Computed values

| crystal | system | method | remark | result |
|---|---|---|---|---|
| aluminum nitride | Ga-on-Al substitution next to the H interstitial (Ga_Al–H_i), charge 0, spin 1/2, about Cs symmetry, nucleus: Al with 4 N at 1.90 to 1.92 Å and 1 H at 1.97 Å, 1.97 Å from the atom with the most spin, mean of 2 alike | r²SCAN on HSE06 geometries | this charge is never the stable one | ²⁷Al quadrupolar coupling constant 2.15 MHz; ∫(ρ↑ − ρ↓) dV over the atom's Voronoi cell 0.003 electrons |
| amorphous In-Zn oxide (In:Zn = 2:1) | O atom (of a hydroxyl; neighbours In at 2.23 Å (which has 5 O), In at 2.25 Å (5 O), In at 2.29 Å (6 O); H at 0.993 Å; 0.99 Å from the defect) at interstitial H (charge +1; as a hydroxyl; nearest metals Zn at 2.3 Å, In at 2.6 Å, In at 2.7 Å, In at 2.8 Å and In at 3.0 Å) | r²SCAN ΔSCF | a learned potential made the glass; without the cell's charged background, about 0.2 eV higher per unit of positive charge | O 1s chemical shift in binding energy, referenced to the average of all O sites in the defect-free film 1.34 eV |
| bare (10-10) facet of GaN | band of the rock of CH3 bonded to N (mixed with the antisymmetric N-C stretch of CH3 bonded to N; the 2nd highest in wavenumber of 3 such; 10 modes per cell) at the reacting site after the step Hf(NMe2)4 → Hf(NMe2)3* + NMe2*, 1.0 nm² cell | r²SCAN+rVV10 | the product may have lower forms | participation of the named motion in the band 78 % |
| a C vacancy near the interface of SiO2 on 4H-SiC(1-100) | 1.2 Å into the 4H-SiC from interface 2, at a site bonded to 4 Si | HSE06 | one site in one model; a metastable level; not converged with the cell's size; this method missed its lab check | trap energy E_T − E_V for the +2/+1 transition, with E_V of 4H-SiC 1.39 eV; +2/+1 ionization level below the CBM of 4H-SiC 1.74 eV; E_t − E_v (+2/+1), a-SiO2 3.89 eV; E_C − E_t (+2/+1, a-SiO2) 3.58 eV |
| gaseous Ti(OEt)3 | name: triethoxotitanium | binary-encounter-Bethe (BEB) theory on G0W0 levels//ωB97X-D3(BJ) | not checked against measurements | total ionisation cross section σ_ion for 50 eV electrons 25.5 Å²; total ionisation cross section σ_ion for 70 eV electrons 27.3 Å²; total ionisation cross section σ_ion for 100 eV electrons 27.0 Å²; total ionisation cross section σ_ion for 200 eV electrons 22.0 Å²; total ionisation cross section σ_ion for 500 eV electrons 13.1 Å²; total ionisation cross section σ_ion for 1000 eV electrons 8.03 Å² |
| breaking of the Al-N bond in a cluster model of AlN, AlF2(H2O)-NHAl(OH)2(H2O), on reaction with OH⁻ in the aqueous phase | 3 further explicit waters, etchant at 1 mol/L, hydrolysis | ωB97M-V/C-PCM//B3LYP-D4 | this method missed its lab check; includes the metal's uptake of water; the metal may hold too few waters; forms with a further bridge, which can be much lower, were left out | ΔG of the reactant complex vs. separated reactants (25 °C) -68.4 kJ/mol; free energy change from the separate reactants to the Al-N bond-breaking transition state at 25 °C -41.8 kJ/mol; ΔG of the product complex vs. separated reactants (25 °C) -107.5 kJ/mol |
| OH-terminated α-cristobalite SiO2(101) with 4.9 single Si-OH groups per nm² | band of the Si-O stretch of OH bonded to Hf and Si (one mode per cell) at the reacting site before the step O-HfI3* + H2S → O-HfI2(SH)* + HI (earlier: HfI4 binds at O-H and loses I as HI), 1.6 nm² cell | r²SCAN+rVV10 | not checked against measurements; less sure, as it couples to atoms that were held | IR intensity per cell with the field normal to the surface 49 km/mol |
| c-boron nitride | Be-on-B substitution next to a N vacancy (Be_B–V_N), charge +1, spin 1/2, about C3v symmetry, nucleus: Be with 3 N at 1.60 Å, part of the defect, 2.85 Å from the atom with the most spin | HSE06 | - | isotropic hyperfine coupling constant for ⁹Be -2.10 MHz; ⁹Be dipolar HFC constant A_dip (A∥ = A_iso + 2A_dip) -1.61 MHz; ⁹Be quadrupole coupling constant 2.30 MHz; η 0.00; ∫(ρ↑ − ρ↓) dV over the atom's Voronoi cell 0.119 electrons; atomic s spin population ρ_s (PAW sphere) 0.002 electrons |
| gas-phase dissociative ionization e⁻ + SiCl2(NMe2)2 → SiCl2(NMe2) + NMe2⁺ (rearranged) + 2 e⁻ | - | CCSD(T)//ωB97X-D3(BJ) | not checked against measurements | minimum energy thermochemically required for the reaction at 0 K 10.01 eV |
| amorphous gallium zinc oxide with an atomic Ga:Zn ratio of 2:1 | Ga atom (bonded to 4 O; 3.67 Å from the defect) at interstitial H (charge -1; as H on metal; nearest metals Ga at 1.6 Å, Ga at 2.7 Å, Zn at 2.8 Å, Zn at 3.0 Å and Ga at 3.0 Å) | r2SCAN | not checked against measurements; a learned potential made the glass; usually not the lowest form at this charge; includes a lasting rearrangement of the glass; without the cell's charged background, about 0.2 eV higher per unit of positive charge; with the core hole its sign may differ | Ga 1s XPS binding energy shift (initial-state approximation) referenced to the mean of all Ga sites in the defect-free film 0.36 eV; initial-state Ga 1s core-level shift (CLS) from the same atom's binding energy in the pristine structure 0.01 eV |
| Co incorporated on an interfacial Al lattice site in a commensurate Al3Sc(111)/Ru(0001) heterostructure | one solute atom per 0.87 nm², matched at 3:13 surface cells, rotated by 16.1°, Ru strained by 2.7% and 2.7% | RPBE | not checked against measurements; an idealized interface, with no sites tried inside the Ru | solute segregation energy to the energetically preferred site from a substitutional site in bulk Al3Sc (negative if bound) 0.13 eV |
| the fourth intermediate in the aqueous cleavage of the Si-N bond of Si(SiH3)2(NH2)-NHSiH3 (a cluster model of silicon-rich nitride) by HF2⁻ | 3 further explicit waters, etchant at 1 mol/L, associative path; at this point: adduct | B3LYP-D4/C-PCM | - | interatomic distance r(Si-N) for the bond to the departing group 2.098 Å |
| HfO2(-111) (monoclinic, hydroxylated, 2.3 terminal OH nm⁻² + 2.3 bridging OH nm⁻²) | C atom (in C4H10Ga; bonded to 2 H, C and Ga; one of 2 alike) of the adsorbed product of the step O-H* + GaEt3 → O-GaEt2* + C2H6, coverage 0.76 per nm² | r²SCAN ΔSCF on r²SCAN+rVV10 geometries | its lab check passed, but had no case like this; the product may have lower forms | C 1s binding energy (referenced to the vacuum level of the adsorbate-free surface, calibrated to one measured line) 288.76 eV |
| shorted metal-ferroelectric-metal structure of Pca2_1 ZrO2(111) with Ru(0001) as top and bottom electrodes | 6 cation planes thick, hcp Ru strained to fit the film, abrupt single-domain model, polarization counted from cubic fluorite, with 1/2 F added for each outermost cation at its top interface, polarized away from the top interface | TASK on r²SCAN+rVV10 geometries | not checked against measurements | normal component of the electric field within the film (negative if directed against the polarisation) 1.9 MV/cm |
| alpha-aluminum oxide | B-on-O substitution (B_O), in the growth that favours it most, with chemical potentials relative to the elements of -0.09 eV for B and -5.51 eV for O | r²SCAN with HSE06 band edges | an unsure finite-size correction; not checked against measurements | formation energy at the VBM for charge state +4 -9.17 eV |
| NiCp(NO) adsorbed on Ni-terminated δ-Ni2Si(100) (axes b < a < c) precovered with 22.9 Ni per nm² | 1.05 nm² cell | rev-vdW-DF2 | this method missed its lab check on clean surfaces; an adsorbate's ring lies on the surface, and has nearly left its metal | ΔE_ads relative to the clean surface (positive = weaker adsorption) -0.85 eV |
| O-precovered Ru(0001) (0.25 ML, hcp sites, 2×2) | O atom (bonded to C and Hf, and to Ru of the surface; one of 2 alike) of intact adsorbed Hf(OtBu)4, coverage 0.57 per nm² | PBEsol ΔSCF on r²SCAN+rVV10 geometries | not checked against measurements; a bond of the surface opens | core-level O 1s binding-energy shift (relative to O bonded to C and Hf in gaseous Hf(OtBu)4, after adding the adsorbate-free surface's work function) -0.58 eV |
| rock salt-type AlN:Be,Ge (8.33% Be, 8.33% Ge, relative to all cations) | stress-free, one quasi-random Al40Be4Ge4N48 cell | r²SCAN+rVV10 | - | crystal volume per cation-sublattice site 16.42 Å3 |
| unmodified iridium (111) | ordered monolayer of the carboxylic acid C8H8O2 (R-COOH → RCOO* + ½ H2, R = benzyl), 3.93 molecules per nm², 2 per cell | optB88-vdW on rev-vdW-DF2 geometries | not checked against measurements; a thicker slab probably binds a little more strongly | grafting energy per molecule from the vapour onto the ungrafted surface (favourable when negative) -1.55 eV |
| initially bare Si(111), with adatoms and rest atoms (2×2), after adsorbing 7.8 F per nm² | removal of one surface atom as SiF4(g), 1.53 nm² cell | rev-vdW-DF2//r²SCAN+rVV10 | not checked against measurements; a rebuilt layer, which a real surface needn't reach; an upper bound | energy required for removal at the least strongly held site found, any ligands being taken from the surface 1.75 eV |
| reaction Ni(EtCp)2* → Ni(cyclo[C(CHCH3)CHCHCHCH])(EtCp)* + H* on Ni/Si-terminated NiSi(111) precovered with 7.8 Ni per nm² | 1.54 nm² cell | harmonic transition-state theory on r²SCAN+rVV10//rev-vdW-DF2 | the same calculation in rev-vdW-DF2 missed its lab check on clean surfaces' barriers; may be too fast, as any rise to the separated fragments isn't counted | reactive sticking coefficient at 300 °C (log10) 0.0 |
| germanium | vacancy next to the F interstitial (V_Ge–F_i), at the measured lattice, charge -3, atom: F with 1 Ge at 1.79 Å, part of the defect | HSE06 ΔSCF on r²SCAN geometries | such values missed their lab check, which had only other elements; one k-point can split like atoms by about 0.3 eV | F 1s BE shift referenced to the F_i defect with charge -1 1.59 eV |
| bare, unpassivated (111) Cu2O | surface Cu atom (bonded to O, and to Cl of the adsorbate; 0.6 Å below the adsorbate-free surface's top heavy atom) beside reacted SiH2Cl2 (split into ClH2Si (on Cu and O) and Cl (on Cu)), coverage 0.81 per nm² | r²SCAN+rVV10 | another termination may be more stable; the surface is metastable, as it has a lower form; includes a rearrangement of the slab; other products may be lower | d(Cu–O) 1.89 Å; Cu(surface)-Cl(adsorbate) bond distance 2.23 Å |
| gas-phase reaction WF6 + CH3SH → W(CH3S)F5 + HF | - | PBE0-D3(BJ)//ωB97X-D3(BJ) | the same calculation in ωB97M-V missed its lab check on activation energies | enthalpic barrier at 298 K from infinitely separated reactants along the singlet reaction path 81.9 kJ/mol |
| amorphous In-Ga-Zn oxide (In:Ga:Zn = 1:4:1) | In atom (bonded to 6 O; 3.66 Å from the defect) at an O vacancy (charge 0; the missing O was bonded to 2 Ga and 1 Zn; nearest metals Ga at 1.5 Å, Ga at 1.6 Å, Zn at 2.2 Å, Zn at 3.6 Å and Zn at 3.6 Å) | r2SCAN | not checked against measurements; a learned potential made the glass; with the core hole its sign may differ | In 1s XPS binding energy shift (initial-state approximation) referenced to the mean of all In sites in the defect-free film -0.17 eV; initial-state In 1s core-level shift (CLS) from the same atom's binding energy in the pristine structure 0.15 eV |
| a single Pt adatom at a B step (with a triangular microfacet) of Rh(111) | - | PBEsol | the same calculation in r2SCAN+rVV10 missed its lab check on metal adatoms | adsorption energy of the adatom attached to the step from the lower terrace, free-atom reference (negative = bound) -6.234 eV |
| 4-atom Pd nanocluster on a single-layer 1T-HfS2 nanosheet | lowest form found, unreacted with the surface | rev-vdW-DF2 | the same calculation in r2SCAN+rVV10 missed its lab check | E_b = [n E_adatom/slab − E_cluster/slab − (n − 1) E_slab]/n -0.27 eV; E_detach (one atom to an isolated adatom) -0.52 eV; formation energy per atom with respect to bulk metal 0.90 eV; cluster binding energy per atom with respect to atoms in vacuum (> 0 if bound) 3.13 eV |
| aqueous cleavage of the Si-O bond of Si(OH)2-O in the ring Si(OH)2O(SiH2O)4 (a cluster model of SiO2) by F⁻ with NH4⁺ | 3 further explicit waters, etchant at 1 mol/L, its parts already together, associative path | PBE0-D3(BJ)/SMD//B3LYP-D4 | this method missed its lab check; the change with temperature is unreliable | log10(k_Eyring/s⁻¹) per bond at 80 °C with 1 mol/L pre-associated etchant 2.5 |
| diffusion of the pair of substitutional Cl and a vacancy on Si sites along the (114)[1-10] symmetric tilt grain boundary in C11b WSi2 | - | RPBE | not checked against measurements | migration barrier E_m, [1-10] direction 2.00 eV; migration barrier E_m, [22-1] direction 3.80 eV; lowest-direction migration energy relative to bulk 0.64 eV; migration barrier in the easiest direction minus the bulk's, plus the segregation energy -2.07 eV |
| clean AlSb(110) surface | neutral Bi atom on Sb's site, 1.61 nm² cell | RPBE//r²SCAN+rVV10 | r2SCAN+rVV10 missed its lab check | segregation energy, 6th atomic layer → first (top) atomic layer (negative = favourable) -0.33 eV; segregation energy from the sixth atomic layer to the second atomic layer, negative if favourable -0.03 eV; 6th-to-3rd-layer segregation energy, negative when segregation is favoured -0.04 eV; E_seg, 6th → 4th layer (negative if favorable) -0.01 eV |
| O interstitial at the SiO2/Si0.75Ge0.25(001) interface (Si0.75Ge0.25 strained to Si) | 0.9 Å into the Si0.75Ge0.25 from interface 2, bonded to 2 Si at charge 0, Fermi level at the VBM of Si0.75Ge0.25, against O2 molecules | r2SCAN | one site in one model; the defect moves or rebonds away from this site; not checked against measurements | formation energy, charge state 0 -3.88 eV |
| reaction Mo(PhEt)2(g) + 32 H2O(g) → Mo(s) + 16 CO2(g) + 42 H2(g) | PhEt: ethylbenzene | optB88-vdW//rev-vdW-DF2 | this method missed its lab check, putting depositions too far uphill | electronic reaction energy ΔE_r 13.68 eV; reaction free energy at 200 °C with each gas at 1 bar -6.55 eV; reaction free energy at 300 °C with each gas at 1 bar -9.22 eV; reaction free energy at 400 °C with each gas at 1 bar -12.01 eV |